DFT results

crystal & system & theory & remark & result \\
\hline
amorphous HfAl2O5 & one H2O molecule, at one cell's bottleneck, centred 1.73 Å from the nearest atom of the undisturbed glass, closest contact H to O 1.30 Å & transition-state theory on r2SCAN+rVV10 & not checked against measurements; a learned potential made the glass; for the intact gas, which may also react with the glass; uncertain by an order of magnitude or more; a real film may be far more permeable & log10 of the permeability in mol/(m s Pa) (that cell's, dilute gas, 200 °C) -31.2; log10 of the permeability in mol/(m s Pa) (that cell's, dilute gas, 400 °C) -26.8 \\
amorphous SiO₂ network & one N2 molecule & transition-state theory on rev-vdW-DF2 on r2SCAN+rVV10 geometries & not checked against measurements; a learned potential made the glass; uncertain by an order of magnitude or more & log10 of the permeability in mol/(m s Pa) (dilute gas, 25 °C, median over 5 cells) -31.4; log10 of the permeability in mol/(m s Pa) (dilute gas, 200 °C, median over 5 cells) -25.4; log10 of the permeability in mol/(m s Pa) (dilute gas, 400 °C, median over 5 cells) -22.3; log10 of the permeability in mol/(m s Pa) (dilute gas, 900 °C, median over 5 cells) -19.0 \\
Si₂₇C₁₈O₄₅H₅₄ model of organosilicate glass (SiCOH) with a methyl-to-silicon ratio of 2:3 & one NH3 molecule & transition-state theory on rev-vdW-DF2 on r2SCAN+rVV10 geometries & not checked against measurements; the glass is a bond-switching model; uncertain by an order of magnitude or more; a real film may be far more permeable; in some cells a lower path may be missing, or what the saddle joins is unconfirmed, or the barrier is only a lower bound for its path, or the top is approximate, as no saddle converged & log10 of the permeability in mol/(m s Pa) (dilute gas, 25 °C, median over 5 cells) -17.0; log10 of the permeability in mol/(m s Pa) (dilute gas, 200 °C, median over 5 cells) -16.2; log10 of the permeability in mol/(m s Pa) (dilute gas, 400 °C, median over 5 cells) -15.7 \\
Si₄₆N₃₂C₂₆H₂₈ model of a-SiCN:H at 21 at% H & one triplet O2 molecule & transition-state theory on rev-vdW-DF2 on r2SCAN+rVV10 geometries & not checked against measurements; the glass is a bond-switching model; the search can miss sites where the gas takes an electron or reacts; for the intact gas, which may also react with the glass; may be too low, as a cell with no path isn't counted; uncertain by an order of magnitude or more; a real film may be far more permeable; in some cells another electronic state may be lower & log10 of the permeability in mol/(m s Pa) (dilute gas, 25 °C, median over 3 cells) -35.8; log10 of the permeability in mol/(m s Pa) (dilute gas, 200 °C, median over 3 cells) -28.3; log10 of the permeability in mol/(m s Pa) (dilute gas, 400 °C, median over 3 cells) -24.4 \\
amorphous Si4O5N2 & one NH3 molecule, at one cell's bottleneck, in a ring of 6 Si, 1 N and 5 O atoms, centred 1.67 Å from the nearest atom of the undisturbed glass, closest contact H to O 1.78 Å & transition-state theory on r2SCAN+rVV10 & not checked against measurements; a learned potential made the glass; may hold only below about 10^-3 Pa; uncertain by an order of magnitude or more; a real film may be far more permeable & log10 of the permeability in mol/(m s Pa) (that cell's, dilute gas, 25 °C) -33.5 \\
borophosphosilicate glass with three B and two P to 14 Si (modelled as Si28B6P4O75) & one HCl molecule, at one cell's bottleneck, in a ring of 5 Si, 1 B, 1 P and 7 O atoms, centred 2.17 Å from the nearest atom of the undisturbed glass, closest contact H to O 1.82 Å & transition-state theory on r2SCAN+rVV10 & not checked against measurements; the glass is a bond-switching model; for the intact gas, which may also react with the glass; uncertain by an order of magnitude or more; a real film may be far more permeable & log10 of the permeability in mol/(m s Pa) (that cell's, dilute gas, 200 °C) -26.1; log10 of the permeability in mol/(m s Pa) (that cell's, dilute gas, 400 °C) -22.9; log10 of the permeability in mol/(m s Pa) (that cell's, dilute gas, 900 °C) -19.6 \\
a-SiOCN containing 11 at.% H (Si₄₀O₄₀N₁₈C₁₀H₁₄ cell) & one CH4 molecule & transition-state theory on r2SCAN+rVV10 & not checked against measurements; the glass is a bond-switching model; may hold only below about 10^5 Pa; uncertain by an order of magnitude or more; a real film may be far more permeable & log10 of the permeability in mol/(m s Pa) (dilute gas, 25 °C, median over 5 cells) -38.1 \\
borosilicate glass with four B to 15 Si (modelled as Si30B8O72) & one H2 molecule, at one cell's bottleneck, in a ring of 7 Si, 3 B and 10 O atoms, centred 2.49 Å from the nearest atom of the undisturbed glass, closest contact H to O 2.40 Å & transition-state theory on r2SCAN+rVV10 & not checked against measurements; the glass is a bond-switching model; one of the path's saddles is unconfirmed, so the barrier may be too low; uncertain by an order of magnitude or more; a real film may be far more permeable & log10 of the permeability in mol/(m s Pa) (that cell's, dilute gas, 25 °C) -14.9; log10 of the permeability in mol/(m s Pa) (that cell's, dilute gas, 200 °C) -13.9; log10 of the permeability in mol/(m s Pa) (that cell's, dilute gas, 400 °C) -13.4; log10 of the permeability in mol/(m s Pa) (that cell's, dilute gas, 900 °C) -12.7 \\
amorphous Ta₂O₅ network & one He atom, bottleneck geometry for a single cell: centre to nearest atom of the empty glass 1.88 Å, ring composition 5 Ta and 5 O, shortest guest–glass separation He···O 2.15 Å & transition-state theory on r2SCAN+rVV10 & not checked against measurements; a learned potential made the glass; uncertain by an order of magnitude or more; a real film may be far more permeable & log10 of the permeability in mol/(m s Pa) (that cell's, dilute gas, 25 °C) -26.2; log10 of the permeability in mol/(m s Pa) (that cell's, dilute gas, 200 °C) -21.3; log10 of the permeability in mol/(m s Pa) (that cell's, dilute gas, 400 °C) -18.9 \\
amorphous silicon oxycarbide with 9% C and no H (modelled as Si42C10O64) & one N2 molecule & transition-state theory on PBE0-D3(BJ) on r2SCAN+rVV10 geometries & not checked against measurements; the glass is a bond-switching model; for the intact gas, which may also react with the glass; uncertain by an order of magnitude or more; a real film may be far more permeable; in some cells the top is approximate, as no saddle converged & log10 of the permeability in mol/(m s Pa) (dilute gas, 25 °C, median over 5 cells) -26.4; log10 of the permeability in mol/(m s Pa) (dilute gas, 200 °C, median over 5 cells) -22.2; log10 of the permeability in mol/(m s Pa) (dilute gas, 400 °C, median over 5 cells) -20.0; log10 of the permeability in mol/(m s Pa) (dilute gas, 900 °C, median over 5 cells) -17.6 \\
organosilicate glass (SiCOH) with one methyl group to three Si (modelled as Si30C10O55H30) & one CO2 molecule, at one cell's bottleneck, in a ring of 11 Si and 11 O atoms, centred 1.64 Å from the nearest atom of the undisturbed glass, closest contact O to H 2.38 Å & transition-state theory on r2SCAN+rVV10 & not checked against measurements; the glass is a bond-switching model; uncertain by an order of magnitude or more; a real film may be far more permeable & log10 of the permeability in mol/(m s Pa) (that cell's, dilute gas, 200 °C) -17.7; log10 of the permeability in mol/(m s Pa) (that cell's, dilute gas, 400 °C) -16.8 \\
organosilicate glass (SiCOH) with CH2 as a quarter of its bridges (modelled as Si32C16O48H32) & one NH3 molecule & transition-state theory on PBE0-D3(BJ) on r2SCAN+rVV10 geometries & not checked against measurements; the glass is a bond-switching model; uncertain by an order of magnitude or more; a real film may be far more permeable; in some cells a lower path may be missing, or the top is approximate, as no saddle converged, or what the saddle joins is unconfirmed & log10 of the permeability in mol/(m s Pa) (dilute gas, 200 °C, median over 5 cells) -18.8; log10 of the permeability in mol/(m s Pa) (dilute gas, 400 °C, median over 5 cells) -17.5 \\